Computed values

Q: What does a collision-limit estimate on CCSD(T)//PBE0-D3(BJ) with Lindemann falloff give for the gas-phase reaction SiF3I → SiF3 + I (remark: not checked against measurements)?
A: The log10 of the upper limit to the rate constant in s⁻¹ at 300 °C in 100 Pa of N2 is -14.6.

Q: What does rev-vdW-DF2 give for the reaction cyclo[CH(O)CHCHCHCH]* → CHCHCHCHCHO* on Ni(111)?
A: The length of the breaking C-C bond at the TS is 1.99 angstrom, the magnitude of the imaginary vibrational wavenumber at the saddle point, slab kept rigid is 277 cm-1, the net QTAIM charge on the adsorbate in the transition state is -0.94 e and the E_ZPE(TS) − E_ZPE(IS) is -0.11 eV.